Computed values

BEEF-vdW gives Mn₅Ni [Amm2] (under uniaxial strain of +1% in the [010] direction) a density of states within about 0.2 eV of the Fermi level of 1.351 states/eV per atom. LDA predicts that HfAg₃ [P4/nmm] (keeping the TiAg₃ lattice) has a density of states within about 0.2 eV of the Fermi level of 0.411 states/eV per atom. HSE06 gives In4N2AsSb [P-4m2] (+1.5% uniaxial strain along [100]) a density of states within about 0.2 eV of the Fermi level of 0.153 states/eV per atom. BLYP predicts that W₂CoAl₃ [R-3m] has a density of states within about 0.2 eV of the Fermi level of 0.306 states/eV per atom. r2SCAN predicts that V₂CrC₆ [P6/mmm] (keeping the V₂CrB₆ lattice) has a density of states within about 0.2 eV of the Fermi level of 0.624 states/eV per atom, a spin polarisation near the Fermi level of 52.62 % and a largest spin moment on one atom of 2.264 μB. PBEsol gives NiH₃ [R-3c] a density of states within about 0.2 eV of the Fermi level of 0.184 states/eV per atom. PBEsol predicts that Nb₈Re [I4/mmm] (pressure: 4 GPa) has a density of states within about 0.2 eV of the Fermi level of 1.060 states/eV per atom. BEEF-vdW predicts that Ta₂Ru₅Co [P4/mmm] (+3% biaxial strain in (100), no Poisson relaxation) has a density of states within about 0.2 eV of the Fermi level of 1.274 states/eV per atom. rVV10 gives Nb3MoRu2 [P4/mmm] (remark: doubtful: the k-mesh, or the interpolation on it, may be too coarse) a density of states within about 0.2 eV of the Fermi level of 0.830 states/eV per atom. PBEsol predicts that SmSF [P4/nmm] (pressure: 16 GPa) has a density of states within about 0.2 eV of the Fermi level of 2.751 states/eV per atom, a spin polarisation near the Fermi level of 99.72 % and a largest spin moment on one atom of 5.069 μB. LDA gives Nb₆FeSb₂ [P-62m] a density of states within about 0.2 eV of the Fermi level of 0.756 states/eV per atom. LDA+SOC gives UReB₃ [P6₃/mmc] ((0001)-plane biaxial strain: +3.6%) a density of states within about 0.2 eV of the Fermi level of 0.940 states/eV per atom, an energy relative to the unstrained cell of 56.93 meV/atom and a mean in-plane stress, positive in tension of 21.46 GPa. r2SCAN predicts that CoNiCu5 [Cm] has a density of states within about 0.2 eV of the Fermi level of 0.543 states/eV per atom, a spin polarisation near the Fermi level of -20.57 % and a largest spin moment on one atom of 1.940 μB. r2SCAN gives NiCu₃ [Pmm2] a density of states within about 0.2 eV of the Fermi level of 0.538 states/eV per atom and a mean Fermi velocity of 4.718 10⁵ m/s. PBEsol predicts that AgInSb [R3m] (remark: doubtful: it relaxed to a cell whose proportions differ from the given one's by over 8%) has a density of states within about 0.2 eV of the Fermi level of 0.415 states/eV per atom and a mean Fermi velocity of 10.42 10⁵ m/s. mBEEF predicts that Nb₂Fe₃Ni [R-3m] (uud spin arrangement) has a density of states within about 0.2 eV of the Fermi level of 1.145 states/eV per atom, a spin polarisation near the Fermi level of 12.56 % and a largest spin moment on one atom of 1.840 μB.